Relaxed structures from a DFT study of an N vacancy near the interface of Si3N4 on the polar faces of Al0.25Ga0.75N

They can include metastable forms and reference structures, such as a clean host or a free molecule. Learned potentials proposed many of the starting structures, and made any amorphous part.

A periodic cell (Al40Ga110H42N291Si100, charge +2, net moment 1 μB), relaxed in HSE06:
583
Lattice="11.0371 11.4701 0 -11.9201 11.4701 0 -0.3003 -0.2072 23.7841" pbc="T T T"
H -4.189 10.312 0.017
H 7.299 10.323 0.026
N 0.038 6.63 0.531
N -1.723 12.671 0.471
N 9.756 12.671 0.478
N -0.405 18.101 0.538
N -2.305 4.408 0.677
N -2.747 15.877 0.677
N 0.749 3.522 0.836
N 2.122 8.899 0.841
N -0.917 9.68 0.822
N -7.176 11.075 0.769
N 4.306 11.076 0.769
N -4.93 13.449 0.804
N 6.55 13.451 0.809
N -8.09 14.184 0.83
N 3.39 14.185 0.829
N 0.309 14.991 0.834
N -5.833 16.497 0.762
N 5.647 16.497 0.762
N -1.359 21.15 0.841
N -3.175 7.371 0.916
N -6.237 8.042 0.914
N 5.243 8.043 0.915
N -3.616 18.842 0.93
N 1.68 20.371 0.851
N 3.097 5.805 0.97
N -4.01 10.419 1.003
N 7.471 10.422 1.015
N -10.286 11.886 0.975
N 1.195 11.885 0.959
N 2.658 17.275 0.978
Ga -3.176 13.961 1.231
Ga 8.303 13.97 1.238
Ga -1.34 7.857 1.325
Al -2.229 10.967 1.309
Al 9.25 10.975 1.318
Al -0.038 13.145 1.348
Ga -1.78 19.324 1.329
Al 0.403 1.682 1.355
Ga -0.528 4.874 1.389
Ga -3.645 5.573 1.436
Al 4.761 6.268 1.448
Ga 1.783 7.051 1.368
Al 0.836 10.187 1.416
Ga -5.383 11.741 1.415
Ga 6.092 11.746 1.419
Ga -8.555 12.364 1.43
Ga 2.922 12.363 1.428
Ga -6.237 14.66 1.388
Ga 5.244 14.664 1.391
Ga -0.97 16.336 1.383
Ga -4.091 17.037 1.431
Al 4.326 17.738 1.45
Ga 1.347 18.521 1.363
Al 0.397 21.659 1.425
Ga 2.575 4.092 1.452
Ga -4.491 8.63 1.539
Ga 6.982 8.634 1.539
Ga -7.576 9.33 1.492
Ga 3.896 9.331 1.489
Ga 2.136 15.558 1.452
N -2.253 10.934 3.23
N 9.227 10.934 3.248
N -3.129 13.98 3.248
N 0.354 1.756 3.278
N -0.516 4.845 3.305
N -1.378 7.839 3.289
N 0.858 10.073 3.325
N -0.086 13.222 3.268
N 8.35 13.983 3.255
N -0.958 16.309 3.305
N -1.822 19.306 3.315
N 0.414 21.543 3.343
N 2.571 4.051 3.402
N -3.653 5.545 3.363
N -6.65 6.328 3.374
N 4.825 6.328 3.373
N 1.729 7.112 3.368
N -4.531 8.612 3.449
N -7.584 9.319 3.421
N 3.894 9.321 3.418
N -5.395 11.671 3.367
N 6.084 11.673 3.373
N -8.428 12.422 3.384
N 3.052 12.423 3.379
N -6.263 14.787 3.352
N 5.218 14.791 3.354
N 2.132 15.52 3.403
N -4.099 17.01 3.366
N 1.292 18.583 3.376
N 6.945 8.613 3.458
Ga -1.383 1.247 3.942
Ga -2.276 4.288 3.943
Al 3.035 5.827 3.906
Ga -0.934 9.643 3.923
Ga -10.234 11.922 3.907
Ga 1.245 11.911 3.903
Ga -1.824 12.705 3.932
Ga -4.925 13.478 3.913
Ga 6.554 13.484 3.918
Ga -2.72 15.744 3.935
Al 2.607 17.293 3.904
Ga -3.61 18.801 3.944
Ga -1.376 21.123 3.913
Ga 0.8 3.524 3.959
Ga -0.037 6.607 3.986
Ga -3.148 7.34 3.97
Al -6.26 8.077 4.009
Al 5.204 8.076 4.006
Al 2.134 8.851 3.99
Ga -4.025 10.431 3.961
Ga 7.448 10.439 3.964
Ga -7.132 11.142 4.028
Ga 4.341 11.142 4.029
Ga -8.021 14.224 3.979
Ga 3.463 14.221 3.981
Ga 0.365 14.978 3.953
Al -5.843 16.518 3.963
Al 5.65 16.524 3.968
Ga -0.463 18.06 3.954
Al 1.701 20.325 3.994
N 2.996 5.839 5.842
N 2.557 17.309 5.843
N -1.381 1.216 5.904
N 0.772 3.539 5.919
N -2.227 4.296 5.898
N -0.033 6.555 5.939
N -3.144 7.357 5.909
N -6.288 8.127 5.891
N 5.188 8.126 5.891
N 2.162 8.848 5.894
N -9.318 8.852 5.904
N -0.944 9.647 5.876
N -4.056 10.452 5.916
N 7.426 10.452 5.928
N -10.232 11.922 5.896
N 1.254 11.926 5.883
N -1.823 12.691 5.888
N -4.934 13.424 5.893
N 6.546 13.425 5.898
N -8.031 14.216 5.925
N 3.454 14.217 5.927
N 0.334 15.007 5.914
N -2.671 15.762 5.895
N -5.822 16.506 5.853
N 5.667 16.509 5.856
N -0.469 18.013 5.949
N -3.602 18.817 5.924
N -1.389 21.099 5.917
N -7.111 11.126 5.983
N 4.37 11.127 5.984
Ga -1.816 19.302 6.346
Ga -2.721 2.501 6.502
Ga 2.566 4.05 6.514
Al -0.497 4.8 6.518
Ga -3.604 5.557 6.49
Ga -6.698 6.317 6.502
Ga 4.763 6.314 6.505
Al 1.718 7.091 6.483
Ga -1.366 7.87 6.527
Ga -4.499 8.642 6.498
Ga 6.954 8.655 6.482
Al -7.577 9.364 6.519
Al 3.884 9.366 6.514
Ga -10.639 10.145 6.542
Ga 0.828 10.141 6.539
Ga -2.268 10.908 6.536
Ga 9.205 10.917 6.544
Al -5.37 11.677 6.523
Al 6.101 11.687 6.528
Ga -0.056 13.194 6.544
Ga -3.162 13.95 6.501
Ga -6.258 14.715 6.52
Ga 5.227 14.727 6.525
Ga 2.131 15.514 6.508
Al -0.943 16.242 6.502
Ga -4.061 16.993 6.47
Al 1.299 18.564 6.471
Ga 0.386 1.74 6.553
Ga -8.463 12.432 6.551
Ga 3.009 12.431 6.556
N -2.73 2.507 8.448
N -0.488 4.787 8.416
N -3.653 5.554 8.428
N 1.726 7.093 8.375
N -4.534 8.625 8.444
N 6.935 8.637 8.436
N -7.561 9.327 8.412
N 3.915 9.332 8.406
N -5.38 11.682 8.43
N 6.101 11.682 8.437
N -3.163 13.966 8.447
N -0.936 16.243 8.404
N -4.105 16.992 8.414
N 1.291 18.576 8.369
N 0.416 1.696 8.532
N 2.611 4.005 8.479
N -6.649 6.315 8.467
N 4.827 6.313 8.469
N -1.374 7.908 8.47
N -10.628 10.193 8.532
N 0.843 10.187 8.513
N -2.267 10.91 8.489
N 9.213 10.904 8.509
N -8.484 12.472 8.517
N 2.981 12.47 8.521
N -0.026 13.161 8.519
N -6.29 14.743 8.481
N 5.188 14.754 8.486
N 2.168 15.478 8.476
Ga -2.281 4.321 9.027
Al -5.366 5.03 9.049
Ga -0.041 6.603 9.022
Ga -3.164 7.36 9.013
Al -6.25 8.09 9.027
Al 5.184 8.09 9.025
Ga -2.727 15.754 9.032
Al -5.847 16.477 9.049
Ga -3.809 18.756 9.038
Ga -1.402 1.286 9.115
Ga 0.844 3.525 9.133
Ga 3.011 5.813 9.088
Ga -9.306 8.863 9.13
Ga 2.144 8.854 9.107
Ga -4.049 10.404 9.083
Ga 7.417 10.42 9.109
Ga -7.156 11.133 9.064
Ga 4.305 11.134 9.063
Ga -1.834 12.693 9.106
Ga -4.94 13.459 9.089
Ga 6.532 13.473 9.092
Al -8.021 14.23 9.1
Al 3.46 14.222 9.099
Ga 0.423 14.944 9.134
Ga 2.617 17.266 9.092
Ga -0.345 17.93 9.05
Ga -0.921 9.688 9.189
Al 1.277 11.912 9.163
Al -10.169 11.962 9.17
Ga -1.28 21.475 9.36
N -2.284 4.316 10.948
N -5.353 5 10.942
N -0.017 6.64 10.945
N -3.136 7.38 10.92
N -6.267 8.084 10.912
N 5.216 8.085 10.908
N -2.724 15.783 10.946
N -5.787 16.473 10.938
N -0.468 18.125 10.921
N -3.558 18.861 10.888
N 2.966 5.842 11.034
N -4.048 10.411 11.046
N -7.211 11.048 11.002
N 4.265 11.046 11.002
N -1.852 12.763 11.047
N -8.014 14.238 10.998
N 3.459 14.236 10.998
N 2.518 17.315 11.03
N -1.416 1.298 11.054
N 0.82 3.495 11.128
N -9.298 8.813 11.084
N 2.178 8.805 11.072
N 7.433 10.416 11.06
N -10.233 11.921 11.084
N 1.243 11.92 11.083
N -4.881 13.452 11.058
N 6.594 13.453 11.06
N 0.377 14.97 11.12
N -0.921 9.753 11.207
N -1.358 21.259 11.264
Ga -0.512 4.868 11.53
Ga -0.958 16.319 11.537
Al -2.7 2.592 11.581
Ga -3.618 5.623 11.584
Ga -6.69 6.273 11.562
Ga 4.778 6.269 11.561
Ga -1.381 7.897 11.603
Ga -4.492 8.594 11.565
Ga 6.971 8.61 11.572
Al -7.537 9.268 11.609
Al 3.921 9.265 11.604
Ga -5.45 11.637 11.597
Ga 6.01 11.649 11.6
Al -0.089 13.17 11.646
Al -3.134 14.04 11.578
Ga -6.25 14.694 11.637
Ga 5.224 14.702 11.634
Ga -4.059 17.074 11.589
Ga -1.818 19.385 11.6
Al 0.354 1.713 11.652
Al 1.666 7.072 11.676
Ga -8.436 12.443 11.707
Ga 3.027 12.435 11.705
Al 1.242 18.551 11.683
Ga 2.604 4.06 11.787
Ga -2.346 11.022 11.758
Ga 9.095 11.069 11.829
Ga 2.167 15.525 11.788
Ga -10.49 10.137 11.921
Ga 0.94 10.113 11.87
H 0.232 1.476 13.224
H -0.204 12.984 13.222
H -8.252 12.58 13.285
H 3.256 12.589 13.283
N -2.536 2.949 13.383
N -4.503 8.276 13.448
N 6.979 8.263 13.437
N -5.823 11.502 13.427
N 5.659 11.506 13.43
N -2.971 14.418 13.379
N -1.116 16.675 13.445
N -0.683 5.199 13.453
N -3.404 5.769 13.495
N -6.473 6.107 13.454
N 5.018 6.097 13.451
N 1.387 7.157 13.545
N -1.492 7.812 13.493
N 4.057 8.685 13.548
N -3.831 17.24 13.484
N 0.942 18.638 13.539
N -1.933 19.284 13.478
N -7.423 8.692 13.553
N 2.95 4.281 13.658
N -6.346 14.608 13.731
N 5.13 14.613 13.731
N 2.506 15.756 13.657
N -9.902 9.838 13.825
N 1.573 9.834 13.81
N -2.895 11.475 13.804
N 8.584 11.477 13.818
H -0.02 4.534 13.879
Si -2.326 4.57 13.932
H 4.262 9.615 13.946
H -5.377 14.864 13.947
H 6.099 14.87 13.945
Si -2.762 16.034 13.931
H -0.453 16.01 13.879
Si -3.087 7.412 14.009
Si -5.99 7.615 14.045
Si 5.483 7.609 14.042
H -7.216 9.622 13.95
Si -3.527 18.882 14.009
Si -0.219 6.841 14.116
Si -0.658 18.315 14.118
Si -7.371 16.121 14.22
Si 4.107 16.126 14.219
H 0.455 2.646 14.313
Si 2.378 8.346 14.314
H 0.012 14.122 14.307
Si 1.946 19.818 14.321
H -2.156 10.983 14.358
H 9.323 10.993 14.383
Si -4.519 11.194 14.49
Si 6.954 11.207 14.5
Si -6.296 12.828 14.469
Si 5.169 12.833 14.466
Si -3.069 13.196 14.566
Si 8.4 13.216 14.581
N 0.556 3.394 15.006
N 0.112 14.872 14.999
Si 2.175 3.911 15.127
Si -10.58 10.613 15.122
Si 0.899 10.608 15.108
Si 1.733 15.381 15.126
N -4.646 12.863 15.151
N 6.825 12.869 15.158
N -10.39 12.282 15.383
N 1.087 12.28 15.376
N -0.803 10.655 15.527
N -1.247 22.13 15.531
N -2.275 4.315 15.596
N -2.71 15.793 15.593
N 5.688 7.661 15.748
N -3.019 7.857 15.713
N -8.547 14.221 15.705
N 2.93 14.219 15.703
N -3.458 19.331 15.707
N -1.373 1.844 15.768
N -5.794 7.66 15.753
N -4.892 10.183 15.787
N 6.587 10.184 15.786
N -7.255 11.953 15.77
N 4.22 11.952 15.77
N -1.811 13.314 15.761
N -0.391 6.79 15.865
N -7.22 16.313 15.947
N 4.255 16.313 15.948
N -0.834 18.265 15.861
Si -0.857 3.466 16.028
N 2.808 8.05 16.001
N -8.673 8.05 16.004
Si -1.298 14.933 16.026
Si -0.093 0.816 16.144
Si -0.535 12.28 16.137
Si -8.891 12.661 16.146
Si 2.582 12.659 16.143
H -2.449 5.098 16.21
H -2.878 16.578 16.207
N 1.5 16.732 16.249
N 1.943 5.259 16.251
Si -4.446 8.594 16.293
Si 7.032 8.596 16.293
Si -1.677 7.584 16.749
Si -7.108 7.936 16.748
Si 4.371 7.935 16.745
N -10.2 10.021 16.749
N 1.283 10.024 16.743
Si -6.209 10.873 16.78
Si 5.266 10.873 16.781
Si -7.387 14.823 16.846
Si 4.089 14.822 16.845
Si -2.119 19.057 16.751
H -5.501 13.539 16.935
H 5.974 13.539 16.934
Si 0.488 5.756 17.007
Si 0.046 17.225 17.007
Si 3.435 5.402 17.056
Si -0.368 10.2 17.148
Si 2.992 16.873 17.057
Si -0.813 21.674 17.153
Si 2.507 9.165 17.446
N -7.242 9.583 17.373
N 4.24 9.581 17.373
N -0.41 4.22 17.469
Si -8.972 9.166 17.45
N -0.853 15.691 17.466
N -6.233 13.839 17.583
N 5.242 13.838 17.582
H -4.67 6.056 17.696
H -5.112 17.525 17.697
N -1.183 8.917 17.786
N -9.329 12.836 17.788
N 2.145 12.836 17.785
N -1.629 20.389 17.788
N -0.146 0.319 17.861
N -2.079 6.433 17.942
N 4.051 6.71 17.95
N -0.586 11.786 17.857
N -2.522 17.904 17.94
N -4.403 8.775 18.005
N 7.079 8.774 18.005
N -5.081 11.597 18.032
N 6.397 11.597 18.032
N 3.604 18.182 17.951
N 3.493 4.014 18.06
N 3.048 15.484 18.059
H -9.883 12.098 18.193
H 1.587 12.1 18.188
N 0.601 6.752 18.438
N 0.157 18.225 18.436
H -3.183 13.621 18.542
H 8.293 13.622 18.549
Si -3.55 5.998 18.651
Si -4.114 10.367 18.731
Si 7.364 10.368 18.732
Si -3.992 17.467 18.651
Si -9.247 14.209 18.798
Si 2.231 14.207 18.797
Si -1.418 3.897 18.908
Si -1.858 15.365 18.907
N -1.827 2.216 18.978
Si -6.021 12.756 19.013
Si 5.456 12.758 19.012
N -2.267 13.685 18.974
N -3.124 4.435 19.2
Si -0.912 6.519 19.228
N -9.372 8.85 19.184
N 2.108 8.85 19.181
N -3.564 15.905 19.201
Si -1.355 17.989 19.227
Si -1.117 0.69 19.278
Si -1.557 12.158 19.273
N -2.504 10.677 19.35
N 8.974 10.678 19.352
Si -1.373 9.302 19.486
Si -1.817 20.773 19.49
Si -4.98 8.129 19.569
Si 6.498 8.129 19.568
Si 4.27 6.285 19.672
Si 3.829 17.755 19.673
N 1.302 3.036 19.828
Si 1.601 7.271 19.786
N -6.942 11.409 19.811
N 4.538 11.408 19.811
N 0.86 14.507 19.828
Si 1.158 18.741 19.785
N -0.546 4.985 19.933
N -0.987 16.455 19.932
N -8.102 13.768 19.977
N 3.378 13.767 19.974
N -6.499 16.381 20.031
N 4.978 16.382 20.029
N 2.561 5.867 20.124
N -3.984 6.866 20.101
N -6.587 7.931 20.119
N 4.892 7.931 20.119
N 2.117 17.337 20.125
N -4.425 18.336 20.1
N -1.585 7.779 20.169
N -4.841 9.758 20.17
N 6.64 9.756 20.171
N -5.523 13.96 20.227
N 5.956 13.96 20.226
N -2.028 19.249 20.169
Si -4.375 4.061 20.294
Si -4.817 15.53 20.294
N -0.028 9.894 20.434
Si -9.762 10.068 20.423
Si 1.716 10.067 20.421
N -9.783 11.794 20.357
N 1.696 11.794 20.356
N -0.47 21.363 20.437
Si 1.126 4.664 20.468
Si 0.686 16.134 20.468
Si -7.026 14.842 20.613
Si 4.452 14.842 20.612
Si -6.696 9.744 20.651
Si 4.781 9.743 20.651
Si -8.15 12.206 20.653
Si 3.329 12.205 20.652
Si 1.127 1.603 20.905
Si 0.686 13.073 20.904
N -0.49 0.938 20.999
H -0.386 10.704 20.953
N -0.932 12.409 20.996
H -0.827 22.176 20.953
Si -2.79 7.377 21.319
H 0.147 8.224 21.347
Si -3.233 18.847 21.32
H -0.296 19.696 21.348
N 0.693 7.365 21.398
N 0.25 18.837 21.399
N -8.341 9.891 21.518
N 3.139 9.892 21.517
Si -4.218 10.092 21.767
Si 7.259 10.091 21.769
N -4.134 4.327 22.034
N -3.547 11.747 22.017
N 7.933 11.744 22.023
N -4.576 15.798 22.034
N 0.772 4.829 22.183
N -1.937 6.03 22.212
N -3.282 8.743 22.179
N 8.195 8.74 22.185
N 0.33 16.301 22.184
N -2.379 17.502 22.216
N 5.53 10.149 22.256
N -5.949 10.15 22.255
H -4.355 12.301 22.318
H 7.124 12.299 22.32
N -7.856 12.412 22.332
N 3.624 12.413 22.331
N -7.416 15.115 22.269
N 4.063 15.117 22.267
Si -1.669 1.255 22.373
N 1.664 2.295 22.397
N -1.373 3.033 22.384
H -6.019 6.144 22.395
H 5.458 6.144 22.396
Si -2.11 12.725 22.369
N 1.223 13.768 22.395
N -1.814 14.505 22.382
Si -0.171 6.239 22.488
Si -0.614 17.71 22.487
Si -2.524 4.407 22.686
Si -2.965 15.876 22.684
Si -7.429 10.829 22.8
Si 4.05 10.829 22.8
Si -6.162 16.223 22.787
Si 5.319 16.223 22.788
Si 0.365 3.35 22.894
Si -8.503 13.883 22.892
Si 2.978 13.884 22.891
Si -0.076 14.819 22.891
H 1.891 8.68 23.605
H -1.266 9.454 23.583
H 1.446 20.158 23.614
H -1.708 20.924 23.602
H -3.529 7.329 23.691
H -6.506 7.887 23.678
H 4.974 7.888 23.68
H -3.966 18.803 23.704
